Relaxed structures from a DFT study of HfB2 (P6/mmm); AlB2-type structure, in shear on (10-10) along [-12-10]

They can include metastable forms, forms that only their symmetry keeps from distorting, and reference structures, such as a clean host or a free molecule. Many lattices were held, and may come from another functional.

The crystal (HfB2), relaxed in r2SCAN with its shear strain held at 1.4% and its other strains free:
{"group": "P2/m", "cell": {"a": 3.118, "b": 3.482, "c": 3.136, "beta": 119.39}, "sites": [["B", "2n", 0.3333, 0.5, 0.6663], ["Hf", "1a", 0, 0, 0]]}

The crystal (HfB2), relaxed in r2SCAN with its shear strain held at 3.5% and its other strains free:
{"group": "P2/m", "cell": {"a": 3.092, "b": 3.482, "c": 3.137, "beta": 118.46}, "sites": [["B", "2n", 0.3331, 0.5, 0.6658], ["Hf", "1a", 0, 0, 0]]}

The crystal (HfB2), relaxed in r2SCAN with its shear strain held at 7% and its other strains free:
{"group": "P2/m", "cell": {"a": 3.054, "b": 3.482, "c": 3.139, "beta": 116.85}, "sites": [["B", "2n", 0.3323, 0.5, 0.6646], ["Hf", "1a", 0, 0, 0]]}

The crystal (HfB2), relaxed in r2SCAN with its shear strain held at 10.5% and its other strains free:
{"group": "P2/m", "cell": {"a": 3.022, "b": 3.481, "c": 3.143, "beta": 115.19}, "sites": [["B", "2n", 0.3309, 0.5, 0.6628], ["Hf", "1a", 0, 0, 0]]}

The crystal (HfB2), relaxed in r2SCAN with its shear strain held at 14% and its other strains free:
{"group": "P2/m", "cell": {"a": 2.998, "b": 3.475, "c": 3.156, "beta": 113.55}, "sites": [["B", "2n", 0.3276, 0.5, 0.6588], ["Hf", "1a", 0, 0, 0]]}

The crystal (HfB2), relaxed in r2SCAN with its shear strain held at 17.5% and its other strains free:
{"group": "P2/m", "cell": {"a": 2.98, "b": 3.462, "c": 3.179, "beta": 111.96}, "sites": [["B", "2n", 0.3222, 0.5, 0.6524], ["Hf", "1a", 0, 0, 0]]}

The crystal (HfB2), relaxed in r2SCAN with its shear strain held at 24.5% and its other strains free:
{"group": "P2/m", "cell": {"a": 2.985, "b": 3.364, "c": 3.344, "beta": 109.71}, "sites": [["B", "2n", 0.2994, 0.5, 0.6164], ["Hf", "1a", 0, 0, 0]]}

The crystal (HfB2), relaxed in r2SCAN with its shear strain held at 22.75% and its other strains free:
{"group": "P2/m", "cell": {"a": 2.977, "b": 3.404, "c": 3.278, "beta": 110.05}, "sites": [["B", "2n", 0.3064, 0.5, 0.6289], ["Hf", "1a", 0, 0, 0]]}

The crystal (HfB2), relaxed in r2SCAN with its shear strain held at 21.88% and its other strains free:
{"group": "P2/m", "cell": {"a": 2.975, "b": 3.42, "c": 3.252, "beta": 110.29}, "sites": [["B", "2n", 0.3098, 0.5, 0.6346], ["Hf", "1a", 0, 0, 0]]}

The crystal (HfB2), relaxed in r2SCAN with its shear strain held at 21% and its other strains free:
{"group": "P2/m", "cell": {"a": 2.975, "b": 3.43, "c": 3.233, "beta": 110.59}, "sites": [["B", "2n", 0.3129, 0.5, 0.639], ["Hf", "1a", 0, 0, 0]]}

The crystal (HfB2), relaxed in r2SCAN with its shear strain held at 19.91% and its other strains free:
{"group": "P2/m", "cell": {"a": 2.976, "b": 3.442, "c": 3.214, "beta": 111.0}, "sites": [["B", "2n", 0.3159, 0.5, 0.6435], ["Hf", "1a", 0, 0, 0]]}

The crystal (HfB2), relaxed in PBEsol with its shear strain held at 1.4% and its other strains free:
{"group": "P2/m", "cell": {"a": 3.11, "b": 3.454, "c": 3.129, "beta": 119.39}, "sites": [["B", "2n", 0.3333, 0.5, 0.6665], ["Hf", "1a", 0, 0, 0]]}

The crystal (HfB2), relaxed in PBEsol with its shear strain held at 3.5% and its other strains free:
{"group": "P2/m", "cell": {"a": 3.084, "b": 3.455, "c": 3.129, "beta": 118.46}, "sites": [["B", "2n", 0.3331, 0.5, 0.6662], ["Hf", "1a", 0, 0, 0]]}

The crystal (HfB2), relaxed in PBEsol with its shear strain held at 7% and its other strains free:
{"group": "P2/m", "cell": {"a": 3.046, "b": 3.454, "c": 3.131, "beta": 116.85}, "sites": [["B", "2n", 0.3324, 0.5, 0.6655], ["Hf", "1a", 0, 0, 0]]}

The crystal (HfB2), relaxed in PBEsol with its shear strain held at 10.5% and its other strains free:
{"group": "P2/m", "cell": {"a": 3.014, "b": 3.454, "c": 3.134, "beta": 115.19}, "sites": [["B", "2n", 0.3311, 0.5, 0.6642], ["Hf", "1a", 0, 0, 0]]}

The crystal (HfB2), relaxed in PBEsol with its shear strain held at 14% and its other strains free:
{"group": "P2/m", "cell": {"a": 2.988, "b": 3.453, "c": 3.141, "beta": 113.49}, "sites": [["B", "2n", 0.3289, 0.5, 0.6622], ["Hf", "1a", 0, 0, 0]]}

The crystal (HfB2), relaxed in PBEsol with its shear strain held at 17.5% and its other strains free:
{"group": "P2/m", "cell": {"a": 2.97, "b": 3.446, "c": 3.154, "beta": 111.8}, "sites": [["B", "2n", 0.3253, 0.5, 0.6584], ["Hf", "1a", 0, 0, 0]]}

The crystal (HfB2), relaxed in PBEsol with its shear strain held at 24.5% and its other strains free:
{"group": "P2/m", "cell": {"a": 2.964, "b": 3.377, "c": 3.262, "beta": 109.04}, "sites": [["B", "2n", 0.3058, 0.5, 0.6314], ["Hf", "1a", 0, 0, 0]]}

The crystal (HfB2), relaxed in PBEsol with its shear strain held at 23.63% and its other strains free:
{"group": "P2/m", "cell": {"a": 2.961, "b": 3.393, "c": 3.239, "beta": 109.31}, "sites": [["B", "2n", 0.3091, 0.5, 0.6367], ["Hf", "1a", 0, 0, 0]]}

The crystal (HfB2), relaxed in PBEsol with its shear strain held at 22.75% and its other strains free:
{"group": "P2/m", "cell": {"a": 2.959, "b": 3.408, "c": 3.218, "beta": 109.6}, "sites": [["B", "2n", 0.3125, 0.5, 0.6416], ["Hf", "1a", 0, 0, 0]]}

The crystal (HfB2), relaxed in PBEsol with its shear strain held at 21% and its other strains free:
{"group": "P2/m", "cell": {"a": 2.96, "b": 3.425, "c": 3.191, "beta": 110.3}, "sites": [["B", "2n", 0.3173, 0.5, 0.6483], ["Hf", "1a", 0, 0, 0]]}

The crystal (HfB2), relaxed in PBEsol with its shear strain held at 21.92% and its other strains free:
{"group": "P2/m", "cell": {"a": 2.959, "b": 3.416, "c": 3.206, "beta": 109.93}, "sites": [["B", "2n", 0.3147, 0.5, 0.6447], ["Hf", "1a", 0, 0, 0]]}

The crystal (HfB2), relaxed in RPBE with its shear strain held at 1.4% and its other strains free:
{"group": "P2/m", "cell": {"a": 3.144, "b": 3.513, "c": 3.163, "beta": 119.39}, "sites": [["B", "2n", 0.3333, 0.5, 0.6664], ["Hf", "1a", 0, 0, 0]]}

The crystal (HfB2), relaxed in RPBE with its shear strain held at 3.5% and its other strains free:
{"group": "P2/m", "cell": {"a": 3.118, "b": 3.513, "c": 3.163, "beta": 118.46}, "sites": [["B", "2n", 0.3331, 0.5, 0.6659], ["Hf", "1a", 0, 0, 0]]}

The crystal (HfB2), relaxed in RPBE with its shear strain held at 7% and its other strains free:
{"group": "P2/m", "cell": {"a": 3.08, "b": 3.513, "c": 3.165, "beta": 116.85}, "sites": [["B", "2n", 0.3324, 0.5, 0.6649], ["Hf", "1a", 0, 0, 0]]}

The crystal (HfB2), relaxed in RPBE with its shear strain held at 10.5% and its other strains free:
{"group": "P2/m", "cell": {"a": 3.048, "b": 3.512, "c": 3.169, "beta": 115.19}, "sites": [["B", "2n", 0.3309, 0.5, 0.6633], ["Hf", "1a", 0, 0, 0]]}

The crystal (HfB2), relaxed in RPBE with its shear strain held at 14% and its other strains free:
{"group": "P2/m", "cell": {"a": 3.023, "b": 3.507, "c": 3.182, "beta": 113.54}, "sites": [["B", "2n", 0.3277, 0.5, 0.6595], ["Hf", "1a", 0, 0, 0]]}

The crystal (HfB2), relaxed in RPBE with its shear strain held at 17.5% and its other strains free:
{"group": "P2/m", "cell": {"a": 3.005, "b": 3.495, "c": 3.203, "beta": 111.93}, "sites": [["B", "2n", 0.3226, 0.5, 0.6536], ["Hf", "1a", 0, 0, 0]]}

The crystal (HfB2), relaxed in RPBE with its shear strain held at 24.5% and its other strains free:
{"group": "P2/m", "cell": {"a": 3.011, "b": 3.398, "c": 3.363, "beta": 109.6}, "sites": [["B", "2n", 0.3001, 0.5, 0.6185], ["Hf", "1a", 0, 0, 0]]}

The crystal (HfB2), relaxed in RPBE with its shear strain held at 22.75% and its other strains free:
{"group": "P2/m", "cell": {"a": 3.003, "b": 3.436, "c": 3.3, "beta": 109.99}, "sites": [["B", "2n", 0.307, 0.5, 0.6305], ["Hf", "1a", 0, 0, 0]]}

The crystal (HfB2), relaxed in RPBE with its shear strain held at 21.88% and its other strains free:
{"group": "P2/m", "cell": {"a": 3.0, "b": 3.453, "c": 3.274, "beta": 110.24}, "sites": [["B", "2n", 0.3103, 0.5, 0.6362], ["Hf", "1a", 0, 0, 0]]}

The crystal (HfB2), relaxed in RPBE with its shear strain held at 21% and its other strains free:
{"group": "P2/m", "cell": {"a": 3.0, "b": 3.463, "c": 3.256, "beta": 110.55}, "sites": [["B", "2n", 0.3134, 0.5, 0.6405], ["Hf", "1a", 0, 0, 0]]}

The crystal (HfB2), relaxed in RPBE with its shear strain held at 19.91% and its other strains free:
{"group": "P2/m", "cell": {"a": 3.001, "b": 3.475, "c": 3.237, "beta": 110.96}, "sites": [["B", "2n", 0.3164, 0.5, 0.6449], ["Hf", "1a", 0, 0, 0]]}
